Computed values

At the r2SCAN ΔSCF on r2SCAN+rVV10 geometries level, a surface Zr atom (bonded to 7 O, and to N of the adsorbate; 1.4 Å below the adsorbate-free surface's top heavy atom) beside the adsorbed product of the step O-H* + Ta(NMe2)5 → O-Ta(NMe2)4* + HNMe2 on hydroxylated (001) face of monoclinic-phase ZrO2 bearing 7.5 bridging OH groups per square nanometer (areal coverage of 0.93 per square nanometer) (remark: its lab check passed, but had no case like this; the product may have lower forms; less sure for a transition metal in a compound) shows a Zr 3d5/2 chemical shift referenced to the substrate's own Zr 3d5/2 line of 0.00 eV, a Zr 3d5/2 core-level shift excluding final-state screening, relative to the same line of the substrate of 0.12 eV and a Zr 3d5/2 core-level shift from the substrate line (final-state part only) of -0.12 eV.